[r2SCAN+rVV10 with HSE06 band edges] Bi3B5O12 in Pnma, Si on B's site, site 4c at 0.2 0.25 0.99: trap level Et − Ev (+1/0) = 3.70 eV, trap depth Ec − Et (+1/0) = 1.00 eV
[DD-RSH-CAM] AgCd2GaS4 in I-42m, vacant S site (Va_S): trap level Et − Ev (+2/0) = 1.53 eV, trap depth Ec − Et (+2/0) = 1.16 eV